DFT results

crystal  system  method  remark  result
the aqueous reaction Si(OH)2(CH3)(OSi(OH)3) + HF → SiF(OH)2(CH3) + Si(OH)4  undissociated molecules at 1 mol/L in pure water, no explicit solvent  PBE0-D3(BJ)/SMD//B3LYP-D4  checked against only a few measurements; the continuum hydrates HF too weakly  reaction free energy at 25 °C -32.9 kJ/mol
conversion of SiF₃(CH₃) and HF to CH₄ and SiF₄ in an aqueous medium  undissociated molecules at 1 mol/L in pure water, no explicit solvent  LC-ωPBE-D3(BJ)/SMD//B3LYP-D4  checked against only a few measurements; the continuum hydrates HF too weakly  reaction free energy at 25 °C -85.7 kJ/mol
the aqueous reaction H2O2 + GeH2(OH)(GeH3) → H2O + GeH(OH)2(GeH3)  undissociated molecules at 1 mol/L in pure water, no explicit solvent  ωB97M-V/SMD//B3LYP-D4  checked against only a few measurements  reaction free energy at 25 °C -378.3 kJ/mol; ΔE_rxn (electronic) -395.6 kJ/mol
the aqueous reaction HF + GeH3(GeH3) → GeH2F(GeH3) + H2  undissociated molecules at 1 mol/L in pure water, no explicit solvent  ωB97M-V/C-PCM//B3LYP-D4  checked against only a few measurements  reaction free energy at 25 °C -27.6 kJ/mol
the aqueous reaction H3PO4 + In(OH)2(OGa(OH)2(H2O))(H2O) → P(O)(OH)2(OGa(OH)2(H2O)) + In(OH)3(H2O)  undissociated molecules at 1 mol/L in pure water, no explicit solvent  DLPNO-CCSD(T)/CBS//B3LYP-D4 plus ωB97M-V/SMD solvation  checked against only a few measurements  reaction free energy at 25 °C -4.3 kJ/mol
conversion of HF and Si(OH)₃(OSiH₃) to H₂O and SiF(OH)₂(OSiH₃) in an aqueous medium  undissociated molecules at 1 mol/L in pure water, no explicit solvent  LC-ωPBE-D3(BJ)/SMD//B3LYP-D4  checked against only a few measurements; the continuum hydrates HF too weakly  reaction free energy at 25 °C -31.8 kJ/mol
conversion of H₂O₂ and Ge(OH)₂(OGeH₃)₂ to Ge(OH)₂(OOH)(OGeH₃) and GeH₃(OH) in an aqueous medium  undissociated molecules at 1 mol/L in pure water, no explicit solvent  PBE0-D3(BJ)/SMD//B3LYP-D4  checked against only a few measurements  reaction free energy at 25 °C 15.7 kJ/mol
the aqueous reaction Si(NH2)2(NHSiH3)2 + H2O → SiH3(NH2) + Si(OH)(NH2)2(NHSiH3)  undissociated molecules at 1 mol/L in pure water, no explicit solvent  r²SCAN-D4/SMD//B3LYP-D4  checked against only a few measurements  reaction free energy at 25 °C -41.5 kJ/mol
conversion of HCl and Si(OH)₂(SiH₃)₂ to SiCl(OH)₂(SiH₃) and SiH₄ in an aqueous medium  undissociated molecules at 1 mol/L in pure water, no explicit solvent  LC-ωPBE-D3(BJ)/SMD//B3LYP-D4  checked against only a few measurements  reaction free energy at 25 °C -111.2 kJ/mol
conversion of SiF₂(SiH₃)₂ and H₂O₂ to SiF₂(OOH)(SiH₃) and SiH₄ in an aqueous medium  undissociated molecules at 1 mol/L in pure water, no explicit solvent  ωB97M-V/SMD//B3LYP-D4  checked against only a few measurements  reaction free energy at 25 °C -100.3 kJ/mol; ΔE_rxn (electronic) -98.0 kJ/mol
conversion of Br₂ and Ga(OH)₂(PH₂)(H₂O) to PH₂Br and GaBr(OH)₂(H₂O) in an aqueous medium  undissociated molecules at 1 mol/L in pure water, no explicit solvent  DLPNO-CCSD(T)/CBS//B3LYP-D4 plus ωB97M-V/SMD solvation  checked against only a few measurements  reaction free energy at 25 °C -200.7 kJ/mol
conversion of HF and Ge(OH)₃(OGeF₃) to GeF₄ and Ge(OH)₄ in an aqueous medium  undissociated molecules at 1 mol/L in pure water, no explicit solvent  ωB97M-V/SMD//B3LYP-D4  checked against only a few measurements; the continuum hydrates HF too weakly  reaction free energy at 25 °C -7.0 kJ/mol; ΔE_rxn (electronic) 3.6 kJ/mol
conversion of H₂O and Ge(OH)(GeH₃)₂(SiH₃) to Ge(OH)₂(GeH₃)₂ and SiH₄ in an aqueous medium  undissociated molecules at 1 mol/L in pure water, no explicit solvent  PBE0-D3(BJ)/SMD//B3LYP-D4  checked against only a few measurements  reaction free energy at 25 °C -12.5 kJ/mol
conversion of CH₃C(O)OOH and SiF₂(OH)(SiH₃) to CH₃COOH and SiF₂(OH)(OSiH₃) in an aqueous medium  undissociated molecules at 1 mol/L in pure water, no explicit solvent  DLPNO-CCSD(T)/CBS//B3LYP-D4 plus ωB97M-V/SMD solvation  checked against only a few measurements  reaction free energy at 25 °C -551.8 kJ/mol
reaction H₃PO₄ + In(OH)₂(SbH₂)(H₂O) → P(O)(OH)₂(OIn(OH)₂(H₂O)) + SbH₃ in aqueous solution  undissociated molecules at 1 mol/L in pure water, no explicit solvent  ωB97M-V/C-PCM//B3LYP-D4  checked against only a few measurements  reaction free energy at 25 °C 17.6 kJ/mol
conversion of H₂O₂ and GeH₂(GeH₃)₂ to GeH₂(OOH)(GeH₃) and GeH₄ in an aqueous medium  undissociated molecules at 1 mol/L in pure water, no explicit solvent  ωB97M-V/SMD//B3LYP-D4  checked against only a few measurements  reaction free energy at 25 °C 14.4 kJ/mol; ΔE_rxn (electronic) 21.8 kJ/mol
the aqueous reaction Cl2 + SiH(SiH3)3 → SiH3Cl + SiHCl(SiH3)2  undissociated molecules at 1 mol/L in pure water, no explicit solvent  r²SCAN-D4/SMD//B3LYP-D4  checked against only a few measurements  reaction free energy at 25 °C -340.9 kJ/mol
aqueous reaction H2SO4 + Si(OH)3(OSiF(OH)2) → SiF(OH)2(OS(O)2(OH)) + Si(OH)4  undissociated molecules at 1 mol/L in pure water, no explicit solvent  ωB97M-V/C-PCM//B3LYP-D4  checked against only a few measurements  reaction free energy at 25 °C 28.4 kJ/mol
conversion of CH₃C(O)OOH and GeHF(SiH₃)₂ to CH₃COOH and GeF(OH)(SiH₃)₂ in an aqueous medium  undissociated molecules at 1 mol/L in pure water, no explicit solvent  ωB97M-V/SMD//B3LYP-D4  checked against only a few measurements  reaction free energy at 25 °C -375.6 kJ/mol; ΔE_rxn (electronic) -384.9 kJ/mol
conversion of HF and SiH(SiH₃)₂(OSiH₃) to SiF(SiH₃)₂(OSiH₃) and H₂ in an aqueous medium  undissociated molecules at 1 mol/L in pure water, no explicit solvent  r²SCAN-D4/SMD//B3LYP-D4  checked against only a few measurements; the continuum hydrates HF too weakly  reaction free energy at 25 °C -110.8 kJ/mol
the aqueous reaction HF + SiH2(OH)(SnH3) → SiH2F(OH) + SnH4  undissociated molecules at 1 mol/L in pure water, no explicit solvent  LC-ωPBE-D3(BJ)/SMD//B3LYP-D4  checked against only a few measurements; the continuum hydrates HF too weakly  reaction free energy at 25 °C -121.6 kJ/mol
conversion of HF and Si(GeH₃)₄ to SiF(GeH₃)₃ and GeH₄ in an aqueous medium  undissociated molecules at 1 mol/L in pure water, no explicit solvent  r²SCAN-D4/SMD//B3LYP-D4  checked against only a few measurements; the continuum hydrates HF too weakly  reaction free energy at 25 °C -69.0 kJ/mol
conversion of HF and SiH(SiH₃)(OSiH₃)₂ to SiHF(OSiH₃)₂ and SiH₄ in an aqueous medium  undissociated molecules at 1 mol/L in pure water, no explicit solvent  PBE0-D3(BJ)/SMD//B3LYP-D4  checked against only a few measurements; the continuum hydrates HF too weakly  reaction free energy at 25 °C -143.8 kJ/mol
conversion of H₂O₂ and GeH(GeH₃)₃ to H₂O and GeH(GeH₃)₂(OGeH₃) in an aqueous medium  undissociated molecules at 1 mol/L in pure water, no explicit solvent  DLPNO-CCSD(T)/CBS//B3LYP-D4 plus ωB97M-V/SMD solvation  checked against only a few measurements  reaction free energy at 25 °C -340.9 kJ/mol